Task: estimate the r2SCAN result for RuCuAl₄ [I422, tetragonal].
Answer: E_form -0.33 eV/atom

Q: What does PBE+U give for BaSrZrTiO₆ [F-43m, cubic]?
A: The electron effective mass is 0.65 m₀.

Q: What does PBE+D3(BJ) give for the neutral As vacancy (site 1 of 2) in Al₄PAs₂Sb [P3m1, trigonal] (32-atom supercell, referenced to the pure elements) (remark: doubtful: it includes the strain energy of another functional's geometry)?
A: The formation energy E_f is 3.52 eV.

Task: estimate the LAK result for Be2Mg3O5 [Imm2] (remark: doubtful: it includes the strain energy of another functional's geometry).
Answer: E_form -2.83 eV/atom

Task: estimate the LDA result for a 2D sheet of InP [P4/nmm, tetragonal] (1 monolayer) (remark: doubtful: it includes the strain energy of another functional's geometry).
Answer: energy of cleavage 0.68 J/m^2

Task: estimate the PBE result for Cs₂AgGaF₆ [Fm-3m, cubic].
Answer: E_form -2.43 eV/atom

Q: What does PBE give for Ge2SiN4 [P21/m]?
A: The lattice constant a is 7.938 Å, the unit cell dimension b is 3.045 Å and the unit-cell edge length c is 7.970 Å.

Task: estimate the MACE-MPA-0 (machine-learned potential) result for the neutral Hf vacancy in CuHf₂Sb₃ [P-4m2, tetragonal] (24-atom supercell, referenced to the pure elements).
Answer: formation energy E_f 2.31 eV

Q: What does WC give for CsTaTe3 [P63/mmc]?
A: The DOS within ~0.2 eV of EF is 0.460 states/eV per atom.

Q: What does WC give for a neutral Al vacancy (5-fold site) in SrAl4 [I4/mmm] (25-atom cell)?
A: The DOS within ~0.4 eV of EF is 0.326 states/eV per atom.

Task: estimate the LDA result for the HfTaC₂ (110) surface [P4/mmm, tetragonal] (4.5 Å thick film).
Answer: DOS within ~0.2 eV of EF 0.286 states/eV per atom

Q: What does HSE06 give for the neutral As vacancy (next to 1 Ga and 3 In) in InGa₂Al₂As₅ [Cm, monoclinic] (simulation box of 30 atoms)?
A: The theoretical largest spacing between adjacent energy levels near the Fermi level is 0.556 eV, the theoretical HOMO-LUMO gap is 0.000 eV, the net magnetic moment of the simulation cell (spin only) is 1 μB and the highest spin magnetic moment among all atomic sites is 0.129 μB.

Task: estimate the MACE-MPA-0 (machine-learned potential) result for TaMoN2 [Imm2].
Answer: E_form -0.70 eV/atom

Q: What does PBEsol give for the (11-20) surface of Al2PAs [P3m1] (9.8 Å film)?
A: The ionization potential is 5.60 eV.

Q: What does PBE give for a C atom occupying a N lattice site in willemite-II Si₃N₄ [I-43d, cubic] (1 of 16 replaced)?
A: The lattice constant a is 6.534 Å, the average bond length at the dopant site (3 nearest neighbors) is 1.834 Å and the ΔV/V (per-atom volumes) is 1.196 %.

Q: What does PBE give for a (111)-oriented film of Fe₃Pt (thickness ~9 Å, Cu replacing the outermost Fe atoms)?
A: The highest spin magnetic moment among all atomic sites is 2.849 μB.

Q: What does LDA (VWN) give for a sheet of ZrTe2 [P-3m1] (1 layer)?
A: The DOS within ~0.2 eV of EF is 0.346 states/eV per atom.

Task: estimate the SevenNet-l3i5 (machine-learned potential) result for Si2COS [Cc].
Answer: average volume per atom 16.4 Å^3/atom

Task: estimate the PBEsol result for a Mn atom occupying a Fe lattice site in ε-FeSi [P2₁3, cubic] (Mn doping level: 12.5%).
Answer: net magnetic moment of the simulation cell (spin only) 1.001 μB and highest spin magnetic moment among all atomic sites 0.502 μB

Task: estimate the rev-vdW-DF2 result for PtPBr [P3m1, trigonal].
Answer: DOS within ~0.4 eV of EF 0.175 states/eV per atom

Task: estimate the SCAN result for the LiBiSeTe (100) surface [Pmn2₁, orthorhombic] (6.7 Å thick film).
Answer: ionization potential 5.06 eV

Q: What does AM05 give for the W₂CoNi (110) surface [Pmmm, orthorhombic] (6.4 Å thick film)?
A: The DOS within ~0.2 eV of EF is 1.102 states/eV per atom.

Q: What does PET-OMAD-S (machine-learned potential) give for GeSi2C2Sn [P3m1] (remark: without LO-TO splitting)?
A: The highest-frequency Γ mode without LO–TO splitting is 777 cm⁻¹.

Q: What does r²SCAN+D3(BJ) give for the neutral Ti vacancy in NbTiS₄ [P-6m2, hexagonal] (24-atom supercell, referenced to the pure elements) (remark: doubtful: the cells may differ in a second way, such as a distortion that only some of them made, so their differences needn't come from the stated change)?
A: The formation energy E_f is 6.29 eV.